With r²SCAN on HSE06 geometries, we obtain for the Os_In defect in bixbyite indium sesquioxide (charge +3, spin 1, on the In site with 6 O at a mean 2.19 Å, about C2 symmetry, nucleus: O with 1 Os at 1.85 Å and 3 In at 2.38 to 2.44 Å, 1.85 Å from the atom with the most spin, mean of 2 alike) a ¹⁷O CQ of -5.73 MHz and a local spin population from Voronoi analysis of 0.122 electrons.

With DFT-r2SCAN, we obtain for Pd on Ga's site in zinc-blende GaP (space group F-43m) (net spin 2 μB at charge +1 and 3 μB at charge 0) (remark: the spin is unsure; such values missed their lab check) a photoluminescence linewidth at 0 K for recombination of a conduction-band electron with the defect in charge state +1 of 0.11 eV.

With ωB97M-V//ωB97X-D3(BJ), we obtain for the gas-phase protolysis Sn(CH3)I3 + HI → SnI4 + CH4 a molar reaction enthalpy ΔrH at T = 298 K of -99.0 kJ/mol, a reaction Gibbs energy ΔrG at 100 °C and 1 bar of -87.7 kJ/mol, a reaction Gibbs energy ΔrG at 200 °C and 1 bar of -84.1 kJ/mol, a reaction Gibbs energy ΔrG at 300 °C and 1 bar of -80.3 kJ/mol and a reaction Gibbs energy ΔrG at 400 °C and 1 bar of -76.3 kJ/mol.

Calculations on the reaction Al(dmap)I* → AlI* + dmap* on Al-terminated Ni2Al3(10-11) (dmap: 1-dimethylamino-2-propoxide) with RPBE//rev-vdW-DF2 (remark: DFT didn't follow the whole path) yield a forward activation barrier from the adsorbed reactant of 0.74 eV.

With HISS, we obtain for Al on Ga's site next to a vacancy of O in beta-Ga2O3 (space group C2/m) (on the O site with 3 Ga neighbours at a mean 1.91 Å and the Ga site with 6 O neighbours at a mean 2.00 Å, net spin 0 μB at charge +2 and 1 μB at charge +1, in a metastable form at charge +2) (remark: one charge is never the lowest (negative U); the pair isn't bound at some charges) a configuration coordinate displacement ΔQ for the +2/+1 transition of 7.98 amu^½ Å and a max. atomic displacement, +2/+1 of 0.90 angstrom.

With RPBE//r²SCAN+rVV10, we obtain for initially bare anatase TiO2(001), after adsorbing 0.8 HBr per nm² (1.28 nm² cell) (remark: a rebuilt layer, which a real surface needn't reach; the starting surface has a lower form) a vacuum level offset between the modified and unmodified surfaces (modified minus unmodified), referenced to the bulk-like region of the slab of 0.58 eV.

With DFT-HSE06, we obtain for Ga on Si's site next to Sn on Si's site in diamond cubic Si (space group Fd-3m) (net spin 1 μB at charge 0 and 0 μB at charge -1) (remark: the pair isn't bound at some charges; such energies were too low in their lab check) a vertical emission energy for radiative capture of an electron by the defect in charge state 0 of 0.78 eV and a vertical optical ionization energy, hole to the valence band, initial charge state 0 of 0.36 eV.

Calculations on the Zr_Hf–H_i pair in o-hafnium dioxide (space group Pca21) (charge -1, C1 symmetry) with HSE06 at r²SCAN's lattice yield a d_min(H–Hf) at the defect of 1.954 angstrom.

Calculations on an H atom (of a hydroxyl; nearest O at 0.991 and 1.77 Å; its O has Zn at 1.94 Å (which has 4 O), Zn at 1.99 Å (5 O), Zn at 2.07 Å (5 O)) at interstitial H (charge +1; as a hydroxyl; nearest metals Zn at 2.3 Å, Zn at 2.4 Å, Zn at 2.5 Å, Ga at 2.8 Å and Zn at 2.8 Å) in a-InGaZnO (In:Ga:Zn = 1:3:6) with DFT-r2SCAN (remark: such values missed their lab check, which had only other elements; a learned potential made the glass) yield a ²H quadrupolar coupling constant (C_Q) of 0.214 MHz and an asymmetry parameter η of the electric field gradient tensor of 0.04.

With DFT-HSE06, we obtain for the Pt_Ge defect in rutile germanium oxide (charge +1, spin 1/2, about D2h symmetry, nucleus: O with 3 Ge at 1.88 to 1.90 Å, 3.92 Å from the atom with the most spin, mean of 8 alike) a ¹⁷O hyperfine coupling (Axx + Ayy + Azz)/3 of -0.53 MHz, a ¹⁷O dipolar hyperfine coupling T (A∥ = a_iso + 2T) of -1.27 MHz, a ¹⁷O CQ of 7.96 MHz, a ηQ of 0.13, a local spin population from Voronoi analysis of 0.006 electrons and a PAW-sphere p spin population of the atom of 0.005 electrons.

Calculations on the reaction HF(g) → HF(surface, split or whole) on tetragonal SrTiO3(001) with TiO2 termination, initially bare, after uptake of 14.9 HF/nm² (1.21 nm² cell) with RPBE//r²SCAN+rVV10 (remark: not checked against measurements; a rebuilt layer, which a real surface needn't reach) yield a mean differential reaction energy over the range from zero to this coverage of -1.06 eV and an average reaction energy from 9.9 per nm² to this coverage of -0.83 eV.

With PBEsol on r²SCAN geometries, we obtain for Bi diffusing by the vacancy mechanism in titanium disilicide (space group Cmcm) (on Si's site, paired with a vacancy of Si, axes a < c < b, rich limits set by the pure elements or spontaneous vacancies, ignoring other compounds) (remark: the same calculation in r2SCAN missed its lab check; diffusion in real samples may be far faster) a diffusion activation energy at the equilibrium vacancy concentration under Ti-rich conditions of 0.31 eV and a diffusion activation energy at the equilibrium vacancy concentration under Si-rich conditions of 1.32 eV.

With DFT-r2SCAN, we obtain for an O vacancy near the interface of ZrO2/SiO2 on Si(001) (0.1 Å into the amorphous SiO2 from interface 3, the second interface of SiO2 with ZrO2, at a site bonded to 3 Zr, Fermi level at the VBM of Si, against O2 molecules) (remark: one site in one model; not checked against measurements) a formation energy of the defect with charge q = +1 of 5.72 eV and a formation energy of the defect with charge q = 0 of 5.92 eV.

With PBEsol on rescaled r²SCAN geometries, we obtain for cleavage fracture on a (111) plane decorated with As_Ir substitutional defects in iridium (space group Fm-3m) (3.91 As per nm² or 1 per 4 primitive cells of the plane, neutral cell, cut between atomic planes 2.22 Å apart) (remark: the same calculation in r2SCAN missed its lab check) a change in relaxed work of separation per As atom (bulk-to-surface segregation energy, negative if embrittling) of -1.65 eV and a relative shift of the relaxed separation work from the pure-crystal value of -19.5 %.

Calculations on an ordered monolayer of the thiol C6H6S (R-SH → RS* + ½ H2, R = phenyl) on pristine (111) facet of Pd (4.36 molecules per nm², 2 per cell) with rev-vdW-DF2 (remark: r2SCAN+rVV10's magnetism here may be an artefact) yield a mean molecule–substrate bond count of 3 per molecule and a mean molecule–substrate sulfur–palladium bond distance of 2.33 angstrom.

With B3LYP-D4/C-PCM, we obtain for the second intermediate on the aqueous OH⁻ pathway for breaking the Si-Si bond of the Si(SiH3)2(OH)-SiH3 silicon cluster (4 further explicit waters, etchant at 1 mol/L, associative path; at this point: with the bond broken and a new group on the center) a Si–Si_LG distance (LG: leaving group) of 4.164 angstrom.

With DFT-r2SCAN, we obtain for the C_As–V_Ga pair in gallium(III) arsenide (net spin 0 μB at charge 0 and 1 μB at charge -1, in a metastable form at charge -1) (remark: the same atoms are lower as another defect; the pair isn't bound at some charges; other motions may carry the capture; one vibration describes it poorly; such barriers missed their lab check, and real ones can be far lower) a non-radiative hole-capture barrier by Marcus theory, starting from charge state -1 of 0.12 eV.

With PBEsol on HSE06 geometries, we obtain for the Au_Si defect in β-carborundum (3C polytype, charge -1, spin 1, about C3v symmetry, nucleus: Si with 4 C at 1.85 to 1.90 Å, 3.09 Å from the atom with the most spin, mean of 6 alike) (remark: the ground state is unsure) a local spin population from Voronoi analysis of 0.021 electrons.

Calculations on the 12 Zn atoms in a-InGaZnO (In:Ga:Zn = 3:2:1) (defect-free, quenched sample 8) with LAK on r²SCAN geometries (remark: such values missed their lab check; a learned potential made the glass) yield an average magnitude of the ⁶⁷Zn quadrupole coupling constant C_Q over all Zn atoms of 20.4 MHz, a mean absolute ⁶⁷Zn quadrupolar coupling constant C_Q over the 8 sites coordinated by 4 O atoms of 22.1 MHz and a mean absolute ⁶⁷Zn quadrupolar coupling constant C_Q over the 4 sites coordinated by 5 O atoms of 16.9 MHz.

Calculations on the protonolysis reaction Al(CH3)(NH2)Cl(g) + NH3(g) → Al(NH2)2Cl(g) + CH4(g) with transition-state theory with Eckart tunneling on PBE0-D3(BJ)//ωB97X-D3(BJ) (remark: the same calculation in ωB97M-V missed its lab check on rates) yield a log10 k_HPL at 100 °C (k in cm³/molecule/s) of -16.4, a log10 k_HPL at 200 °C (k in cm³/molecule/s) of -15.8, a log10 k_HPL at 300 °C (k in cm³/molecule/s) of -15.3 and a log10 k_HPL at 400 °C (k in cm³/molecule/s) of -14.9.

Calculations on the Ir_i defect in beta-trisilicon tetranitride (space group P63/m) (charge 0, spin 1/2, about C1 symmetry, nucleus: Si with 4 N at 1.74 to 1.82 Å and 1 Ir at 2.34 Å, 2.34 Å from the atom with the most spin) with DD-PBE0 on HSE06 geometries (remark: the isotropic part lacks core polarization) yield an isotropic hyperfine constant a(²⁹Si) of 12.1 MHz and an anisotropic ²⁹Si hyperfine constant b (A∥ = a + 2b) of -0.59 MHz.

Calculations on Pd on Al's site in wurtzite AlN (space group P63mc) (charge -3, no free-carrier scattering, 1e20 defects/cm³, averaged over directions) with r²SCAN + T-matrix and Boltzmann transport (remark: this method missed its lab check on dopants that give free carriers; the defect's scattering is probably a little low) yield a κ_lat at 300 K with the defect modeled as a pure force-constant perturbation of 132 W m⁻¹ K⁻¹.

With RPBE on r²SCAN geometries, we obtain for Li diffusing by the vacancy mechanism in molybdenum monocarbide (space group P-6m2) (on Mo's site, paired with a vacancy of Mo, rich limits set by the pure elements or spontaneous vacancies, ignoring other compounds) (remark: the same calculation in r2SCAN missed its lab check; diffusion in real samples may be far faster) a diffusion activation energy at the equilibrium vacancy concentration under Mo-rich conditions of 7.56 eV and a diffusion activation energy at the equilibrium vacancy concentration under C-rich conditions of 7.19 eV.

Calculations on a bilayer of PtSSe (Se-Pt-S from the bottom) on PtSSe (S-Pt-Se from the bottom) sliding from AbC AbC to AbC BcA stacking (sites lettered from the bottom, anions in capitals) with rev-vdW-DF2 (remark: not checked against measurements) yield a lattice constant a (taken from the isolated layer and kept fixed) of 3.628 angstrom.

Calculations on a Zn atom (with a share of the trapped electrons; neighbours O at 1.99, 2.02 and 2.26 Å; nearest metal Ga at 2.41 Å; 2.09 Å from the defect) at an O vacancy (charge 0; the missing O was bonded to 2 Ga and 2 Zn; nearest metals Zn at 2.1 Å, Ga at 2.2 Å, Ga at 2.2 Å, Zn at 2.3 Å and Ga at 3.5 Å) in amorphous Ga-Zn oxide (Ga:Zn = 2:1) with LAK ΔSCF on r²SCAN geometries (remark: not checked against measurements; a learned potential made the glass) yield a Zn 2p BE shift vs. mean Zn BE of the defect-free film of -0.02 eV.

With ωB97M-V//ωB97X-D3(BJ), we obtain for gaseous VCl3(NEt2) (name: trichloro(diethylamido)vanadium) an energy change on structural relaxation of the anion after vertical electron attachment of -0.52 eV.

Calculations on the F_O defect in a-In-Zn-O (In/Zn = 1/2) (at an O site originally bonded to Zn at 1.86 Å, Zn at 1.90 Å, Zn at 1.90 Å) with DD-PBE0 (remark: a learned potential made the glass; not checked against measurements; one site in one model) yield a Fermi level, counted upwards from the conduction band minimum, at which the ion takes two electrons and parts into a neutral O vacancy and a distant ion (charge +1) of 0.15 eV.

Calculations on an N atom (bonded to 2 Si at 1.62 to 1.65 Å with an angle of 132°; 3.8 Å from the defect's centre; 2.6 Å into the amorphous Si3N4 from the interface) at a Si dangling bond (backed by two N and one O) with As in place of the Si (charge -2; at the interface) in a stack of SiO2 over Si3N4 with DFT-HSE06 (remark: one small model of the interface) yield a nitrogen partial atomic charge (IAO scheme, ground state) of -1.18 e.

Calculations on a Ga atom (bonded to 4 O; 3.90 Å from the defect) at an O vacancy (charge 0; the missing O was bonded to 1 In and 3 Zn; nearest metals In at 1.8 Å, Zn at 1.9 Å, Zn at 2.1 Å, Zn at 2.7 Å and Zn at 3.7 Å) in a-InGaZnO (In:Ga:Zn = 5:1:6) with HSE06 on r²SCAN geometries (remark: such values missed their lab check; a learned potential made the glass; the sign means little, as η is near 1) yield a ⁷¹Ga NMR quadrupolar coupling parameter C_Q of -18.4 MHz.

Calculations on the Ge_Si–S_O pair in α-quartz silicon dioxide (space group P3221) (charge +1, spin 1/2, about C1 symmetry, nucleus: O with 2 Si at 1.62 to 1.63 Å, 3.04 Å from the atom with the most spin) with DFT-HSE06 yield a ¹⁷O hyperfine coupling (Axx + Ayy + Azz)/3 of -12.3 MHz, a ¹⁷O dipolar hyperfine coupling T (A∥ = a_iso + 2T) of -4.56 MHz, a ¹⁷O CQ of -5.28 MHz, a ηQ of 0.36, a local spin population from Voronoi analysis of 0.029 electrons and a Ns↑ − Ns↓ in the atom's PAW sphere of 0.002 electrons.

With r²SCAN+rVV10, we obtain for 2D TiOBr2 (monolayer, NbOI2 prototype) (relaxed from a polar start) a lattice constant along the M–O chain axis of 3.754 angstrom, a unit-cell length along the halogen-bridged direction of 7.272 angstrom and a metal dimerization, long minus short metal-metal distance across the halogen bridges of 0.001 angstrom.

Calculations on the reaction Si2H6* + Br* → SiH3SiH2* + HBr* on Si-terminated tetragonal MoSi2(112) precovered with 6.5 Br per nm² (1.24 nm² cell) with rev-vdW-DF2 (remark: this method missed its lab check on clean surfaces' barriers; the surface itself rearranges; the layer has a lower arrangement that the search missed; the barrier may be too high, as the path starts above the reactants' lowest state; the layer rearranges into a higher form than its reference, and a lower one may exist) yield a transition-state energy relative to the separately adsorbed reactants of 2.09 eV.